Computed values

Task: estimate the ωB97M-V/C-PCM//B3LYP-D4 result for the aqueous cleavage of the Si-O bond of Si(OH)3-OGe(OH)3 (a cluster model of SiGe's oxide) by HF with H3PO4 (3 further explicit waters, etchant at 1 mol/L, its parts already together, associative path) (remark: this method missed its lab check).
Answer: free energy of the product complex with respect to the isolated reactants at 25 °C 7.1 kJ/mol

Q: What does RPBE//r2SCAN+rVV10 give for the etch step (*Si)SnF3 + F(g) → *Si• + SnF4(g) (F• breaking the last Sn-Si back bond, from the Sn side; once the site has reacted with 2 F2; Sn in place of the reacting Si atom) on dimer-reconstructed Si(100)-(2×1) surface with each dimer atom capped by one F (1.18 nm² surface cell) (remark: not checked against measurements)?
A: The energy of reaction between the separated reactants and the separated products is -3.35 eV.

Task: estimate the harmonic transition-state theory on rev-vdW-DF2 result for the reaction Zr(N(CH3)2)* → Zr(CH3NCH2)* + H* on Al-terminated D023-ZrAl3(110) (remark: this method missed its lab check on barriers; the barrier may be too low, as DFT didn't follow the whole path).
Answer: log10 of the forward rate constant in s⁻¹ at 200 °C 5.0, log10 of the forward rate constant in s⁻¹ at 300 °C 6.2, log10 of the forward rate constant in s⁻¹ at 400 °C 7.0 and log10 of the reverse rate coefficient in s⁻¹ per surface site at 300 °C, for unit coverages of the reacting species 8.1

Q: What does r2SCAN give for a Ta-on-Ga substitution (Ta_Ga) in zinc-blende gallium phosphide (No. 216) (energetically preferred configuration in each charge state) (remark: not checked against measurements)?
A: The Ω_rel for q = +1 with E_F at the valence-band maximum is 8.6 Å3, the Ω_rel for q = +1 with E_F at the conduction-band minimum is 5.5 Å3, the (dE_f/dε_∥)_min over orientations, (001) biaxial strain, tension positive, q = +1, E_F = E_VBM is -61 meV/%, the biaxial strain coefficient of the defect formation energy ((001) plane, tensile positive), highest value over all orientations, charge state +1, Fermi energy at the valence-band edge is -40 meV/%, the strain sensitivity of the defect formation energy under [110] uniaxial tensile stress, signed minimum over orientations (q = +1, Fermi level at VBM) is -30 meV/% and the maximum strain derivative of the defect formation energy over orientations, uniaxial tension along [110], charge state +1, Fermi level at the VBM is -20 meV/%.

Task: estimate the ωB97M-V/SMD//B3LYP-D4 result for the oxidation of SiH-H at its Si-H bond, on an edge of an H-capped ten-atom cage cluster of silicon mimicking the (100) face, by H₂O₂ with HCl in aqueous solution (3 more explicit waters, c(etchant) = 1 mol/L, etchant preassembled, oxidation in one step) (remark: this method missed its lab check).
Answer: reactant complex (RC) electronic energy relative to infinitely separated reactants -22.0 kJ/mol and product complex (PC) electronic energy relative to infinitely separated reactants -460.0 kJ/mol

Task: estimate the r2SCAN result for a Zn atom (neighbours O at 1.93, 1.95, 2.08, 2.20 and 2.39 Å; nearest metal Zn at 2.95 Å; 2.58 Å from the defect) at interstitial H (charge +1; as a hydroxyl; nearest metals Zn at 2.6 Å, Ga at 2.8 Å, In at 2.8 Å, In at 2.8 Å and Ga at 2.9 Å) in amorphous In-Ga-Zn oxide (In:Ga:Zn = 2:1:3) (remark: not checked against measurements; a learned potential made the glass; includes a lasting rearrangement of the glass; without the cell's charged background, about 0.2 eV higher per unit of positive charge; with the core hole its sign may differ).
Answer: Zn 1s binding energy shift in the initial-state approximation, relative to the Zn mean in the pristine film -0.18 eV and initial-state ΔBE(Zn 1s) vs. the same atom without the defect -0.32 eV

Task: estimate the HSE06 on r2SCAN+rVV10 geometries result for a free-standing (110) slab of monoclinic (P21/c) Hf₀.₅Zr₀.₅O₂ with 8 cation layers (Hf/Zr alternating plane by plane, coverage of 1 added O (as peroxide) per 38 Å² on each face) (remark: not checked against measurements).
Answer: surface energy γ (mean of both faces, relative to the crystal and free O2 at 0 K) 1.60 J/m², formation energy relative to monoclinic P21/c bulk and gas-phase O₂ at 0 K 475.8 meV per cation, parent bulk phase energy with the monoclinic (P21/c) bulk set to zero 0.1 meV per cation, energy of the peroxide-bearing film minus that of the bare film and the O₂ consumed, per added O 0.374 eV, absolute vacuum-level difference between the two surfaces 0.08 eV and ΔIP vs. bare film (bulk VBM reference, mean of both surfaces) 0.48 eV

Task: estimate the HSE06 result for the Nb-Y pair (Nb_Zr–Y_Zr) in m-zirconia (charge -1, spin 1/2, about C1 symmetry, nucleus: Zr with 7 O at 2.05 to 2.28 Å, 3.42 Å from the atom with the most spin) (remark: hardly checked against measurements for such a metal; the isotropic part is numerically unsure by about 3 MHz; the isotropic part lacks core polarization).
Answer: ⁹¹Zr isotropic hyperfine coupling constant -10.9 MHz